Calculated properties

* normal Ga-O bond in the near-interface region of Al$_2$O$_3$ on In$_{0.5}$Ga$_{0.5}$As(110), 0.0 Å into the amorphous Al2O3 from interface 1, the upper (110) face of In0.5Ga0.5As against Al2O3, total charge 0, reaction: Ga-O + H2 → Ga-H + H-O: r²SCAN + harmonic transition-state theory (remark: one path at one site in one model; only H's modes are counted; no tunnelling; not checked against measurements) kinetic isotope effect on the forward rate, hydrogen over deuterium (at 125 °C) 1.8, kinetic isotope effect on the forward rate, hydrogen over deuterium (at 400 °C) 1.9, kinetic isotope effect on the reverse rate, hydrogen over deuterium (at 125 °C) 3.3, kinetic isotope effect on the reverse rate, hydrogen over deuterium (at 400 °C) 2.2